Computed values

According to HSE06, BaTiF6 (R-3) has a computed minimum vertical gap between the valence and conduction bands of 7.24 eV and a computed energy gap including spin-orbit interaction of 7.19 eV. At the HSE06 level, CoPO4 (Pca21) shows a computed minimum vertical gap between the valence and conduction bands of 3.05 eV. According to HSE06, AgRhS2 (R-3m) has a computed minimum vertical gap between the valence and conduction bands of 2.15 eV and a computed energy gap including spin-orbit interaction of 1.63 eV. According to HSE06, Cu3OF5 (P1) has a computed minimum vertical gap between the valence and conduction bands of 1.52 eV. At the HSE06 level, Tutton salt Rb2Mg(SeO4)2·6H2O shows a computed minimum vertical gap between the valence and conduction bands of 6.24 eV and a computed energy gap including spin-orbit interaction of 6.24 eV. According to HSE06, KH3P2O6 (P2_1/c) has a computed minimum vertical gap between the valence and conduction bands of 7.38 eV and a computed energy gap including spin-orbit interaction of 7.36 eV. According to HSE06, C18H12 (P2_1/c) has a computed minimum vertical gap between the valence and conduction bands of 2.35 eV and a computed energy gap including spin-orbit interaction of 2.15 eV. At the HSE06 level, Sr2H3Cl (P-3m1) shows a computed minimum vertical gap between the valence and conduction bands of 3.03 eV and a computed energy gap including spin-orbit interaction of 2.98 eV. At the HSE06 level, CsRb5Br6 (C2/m) shows a computed minimum vertical gap between the valence and conduction bands of 5.52 eV, a computed energy gap including spin-orbit interaction of 5.35 eV and a computed direct band gap with SOC of 5.35 eV. At the HSE06 level, Cs2Rb4BiSb (P-6m2) shows a computed minimum vertical gap between the valence and conduction bands of 0.51 eV, a computed energy gap including spin-orbit interaction of 0.09 eV and a computed direct band gap with SOC of 0.27 eV. At the HSE06 level, LaNdCu2O4 (P-3m1) (remark: 4f levels left out) shows a computed minimum vertical gap between the valence and conduction bands of 3.88 eV. According to HSE06, NaLiRuF6 (C2/c) has a computed minimum vertical gap between the valence and conduction bands of 2.55 eV. According to r²SCAN, RbAgAc2F8 (Pmmm) has a computed minimum vertical gap between the valence and conduction bands of 3.85 eV and a computed energy gap including spin-orbit interaction of 3.69 eV. According to r2SCAN+rVV10, RbLiSnSe2 (C2/m) has a computed minimum vertical gap between the valence and conduction bands of 1.64 eV and a computed energy gap including spin-orbit interaction of 1.43 eV. At the HSE06 level, low-temperature orthorhombic ammonia borane (NH3BH3) shows a computed minimum vertical gap between the valence and conduction bands of 7.65 eV and a computed energy gap including spin-orbit interaction of 7.43 eV. According to HSE06, CuMnCl5 (C2/c) has a computed minimum vertical gap between the valence and conduction bands of 0.99 eV. According to HSE06, ordered CaSe0.75S0.25 (P4/mmm) has a computed minimum vertical gap between the valence and conduction bands of 3.02 eV, a computed energy gap including spin-orbit interaction of 2.88 eV and a computed direct band gap with SOC of 2.88 eV. At the HSE06 level, CuCr3(PO4)4 (Pm) shows a computed minimum vertical gap between the valence and conduction bands of 0.59 eV. According to r²SCAN, Ag2TiSiO5 (P4/nmm) has a computed minimum vertical gap between the valence and conduction bands of 1.85 eV. At the HSE06 level, Sr2P2TeO9 (P-1) shows a computed minimum vertical gap between the valence and conduction bands of 5.12 eV, a computed energy gap including spin-orbit interaction of 5.06 eV and a computed direct band gap with SOC of 5.09 eV. At the HSE06 level, EuOI (P4/nmm) shows a computed minimum vertical gap between the valence and conduction bands of 1.41 eV. According to r2SCAN+rVV10, C5H7ClN2O3S (P21/c) has a computed minimum vertical gap between the valence and conduction bands of 4.14 eV. According to HSE06, NiSbO4 (I4_1md) has a computed minimum vertical gap between the valence and conduction bands of 0.88 eV. At the HSE06 level, SrBiF5 (C2/c) shows a computed minimum vertical gap between the valence and conduction bands of 6.01 eV, a computed energy gap including spin-orbit interaction of 5.15 eV and a computed direct band gap with SOC of 5.15 eV.